DFT results

Calculations on Pd6Zn5Al in Immm with r2SCAN yield a mean Bader basin volume (Pd) of 17.4 Å³, a mean Bader basin volume (Zn) of 11.3 Å³ and a mean Bader basin volume (Al) of 6.4 Å³.

With r²SCAN+rVV10, we obtain for MgGeS3 in C2/m a mean Bader basin volume (Mg) of 6.2 Å³, a mean Bader basin volume (Ge) of 13.1 Å³ and a mean Bader basin volume (S) of 30.2 Å³.

Calculations on ScCo3 in P63/mmc with r2SCAN yield a mean Bader basin volume (Sc) of 10.7 Å³ and a mean Bader basin volume (Co) of 14.1 Å³.

With r2SCAN, we obtain for Pt15CuZn4 in P4/mmm a mean Bader basin volume (Pt) of 16.4 Å³, a mean Bader basin volume (Cu) of 9.9 Å³ and a mean Bader basin volume (Zn) of 9.7 Å³.

With r²SCAN+rVV10, we obtain for GeTeSe in P21/m a mean Bader basin volume (Ge) of 18.1 Å³, a mean Bader basin volume (Te) of 33.0 Å³ and a mean Bader basin volume (Se) of 29.6 Å³.

With r2SCAN, we obtain for Y8RhGa2 in C2/m a mean Bader basin volume (Y) of 22.4 Å³, a mean Bader basin volume (Rh) of 40.7 Å³ and a mean Bader basin volume (Ga) of 37.6 Å³.

With r2SCAN, we obtain for ScNiRhSi2 in I-4m2 a mean Bader basin volume (Sc) of 11.1 Å³, a mean Bader basin volume (Ni) of 13.2 Å³, a mean Bader basin volume (Rh) of 19.3 Å³ and a mean Bader basin volume (Si) of 14.5 Å³.

Calculations on NiMn2O4 in Imma with r²SCAN+U yield a mean Bader basin volume (Ni) of 8.7 Å³, a mean Bader basin volume (Mn) of 9.2 Å³ and a mean Bader basin volume (O) of 11.8 Å³.

With r2SCAN, we obtain for Ti5Mn4Rh in P4/mmm a mean Bader basin volume (Ti) of 10.1 Å³, a mean Bader basin volume (Mn) of 16.8 Å³ and a mean Bader basin volume (Rh) of 19.8 Å³.

Calculations on CuAlTiS4 in Imma with r2SCAN yield a mean Bader basin volume (Cu) of 13.5 Å³, a mean Bader basin volume (Al) of 4.6 Å³, a mean Bader basin volume (Ti) of 8.9 Å³ and a mean Bader basin volume (S) of 24.2 Å³.

With r²SCAN+rVV10, we obtain for K8CaSe6 in I-42m a mean Bader basin volume (K) of 21.0 Å³, a mean Bader basin volume (Ca) of 16.9 Å³ and a mean Bader basin volume (Se) of 43.7 Å³.

Calculations on LaRuZn2 in C2/c with r2SCAN yield a mean Bader basin volume (La) of 22.4 Å³, a mean Bader basin volume (Ru) of 21.2 Å³ and a mean Bader basin volume (Zn) of 17.4 Å³.

Calculations on Ba5Ru2O10 in C2221 with r2SCAN yield a mean Bader basin volume (Ba) of 23.4 Å³, a mean Bader basin volume (Ru) of 9.7 Å³ and a mean Bader basin volume (O) of 14.1 Å³.

With r2SCAN, we obtain for MgHfRuPt in F-43m a mean Bader basin volume (Mg) of 5.1 Å³, a mean Bader basin volume (Hf) of 12.5 Å³, a mean Bader basin volume (Ru) of 21.7 Å³ and a mean Bader basin volume (Pt) of 25.4 Å³.

With r2SCAN, we obtain for La2Pt3Zn5 in Ibam a mean Bader basin volume (La) of 21.6 Å³, a mean Bader basin volume (Pt) of 24.7 Å³ and a mean Bader basin volume (Zn) of 14.9 Å³.

With r2SCAN, we obtain for BaZnGaF7 in P21/c a mean Bader basin volume (Ba) of 23.2 Å³, a mean Bader basin volume (Zn) of 8.6 Å³, a mean Bader basin volume (Ga) of 6.5 Å³ and a mean Bader basin volume (F) of 13.2 Å³.

Calculations on Ca3Au7Si4 in Imm2 with r2SCAN yield a mean Bader basin volume (Ca) of 12.9 Å³, a mean Bader basin volume (Au) of 23.2 Å³ and a mean Bader basin volume (Si) of 16.3 Å³.

With r2SCAN, we obtain for Na3MnCr2S6 in C2/m a mean Bader basin volume (Na) of 8.9 Å³, a mean Bader basin volume (Mn) of 10.2 Å³, a mean Bader basin volume (Cr) of 9.8 Å³ and a mean Bader basin volume (S) of 26.7 Å³.

With r2SCAN, we obtain for Y12Fe3In2 in I4/mmm a mean Bader basin volume (Y) of 22.1 Å³, a mean Bader basin volume (Fe) of 32.3 Å³ and a mean Bader basin volume (In) of 47.8 Å³.

With r²SCAN+U, we obtain for Ni2PtF8 in C2/m a mean Bader basin volume (Ni) of 8.9 Å³, a mean Bader basin volume (Pt) of 12.3 Å³ and a mean Bader basin volume (F) of 12.4 Å³.

Calculations on C8H11Cl2N3O4 in P-1 with r²SCAN+rVV10 yield a mean Bader basin volume (C) of 7.1 Å³, a mean Bader basin volume (H) of 5.1 Å³, a mean Bader basin volume (O) of 15.7 Å³, a mean Bader basin volume (N) of 15.0 Å³ and a mean Bader basin volume (Cl) of 30.7 Å³.

Calculations on HfZr2C3 in P-3m1 with r2SCAN yield a mean Bader basin volume (Hf) of 11.3 Å³, a mean Bader basin volume (Zr) of 11.4 Å³ and a mean Bader basin volume (C) of 14.4 Å³.

Calculations on ordered La2AsSe0.75S0.25 in R-3m with r²SCAN+rVV10 yield a mean Bader basin volume (La) of 23.1 Å³, a mean Bader basin volume (As) of 34.6 Å³, a mean Bader basin volume (Se) of 33.5 Å³ and a mean Bader basin volume (S) of 30.8 Å³.

Calculations on SrMgSi2 in Pnma with r2SCAN yield a mean Bader basin volume (Sr) of 19.7 Å³, a mean Bader basin volume (Mg) of 7.3 Å³ and a mean Bader basin volume (Si) of 32.0 Å³.